Calculated properties

formula	space group	case	method	remark	result
HfMn2	P63/mmc	-	PBE	-	density of states N(E) averaged over approximately E_F ± 0.4 eV 1.211 states/eV per atom; spin polarization ratio near the Fermi energy 15.50 %; largest local spin magnetic moment μ_spin 0.886 μ_B
(11-20)-oriented C2 Si1 Zr1 surface	P63mc	8.2 Å thin film	revPBE	-	calculated energy gap 0.93 eV
CaCl2-type germania	-	F on the O site, (100)-oriented, in-plane biaxial strain of -1%, 1 of 16 sites doped	SevenNet-l3i5 (machine-learned potential)	-	energy of substitution 0.24 eV
WGeSi	Cmcm	-	PBEsol+SOC	doubtful: it includes the strain energy of another functional's geometry	formation energy from the elements -0.19 eV atom⁻¹
Nb1 S1 Se3 W1	P3m1	Bi on the Se site (site 2 of 3), 16.7% Bi substitution	GFN1-xTB (tight binding)	-	density of states N(E) averaged over approximately E_F ± 0.4 eV 0.610 states/eV per atom
CdMnCl4 (cadmium manganese chloride)	P2/m	sheet, 2L	r2SCAN+rVV10	-	ionization energy 6.98 eV
indium monosulfide	P-6m2	sheet, 1 ML	PBE0@PBE	-	CBM depth below vacuum 3.88 eV
Zn2SnGeO6	R3	Ga substituting for Ge, 1 in 4	PBEsol	-	length of lattice vector a 5.160 angstrom; unit-cell parameter c 13.67 angstrom; average of the 6 shortest interatomic distances from the doping site 1.992 angstrom; ΔV/V (per-atom volumes) 0.646 %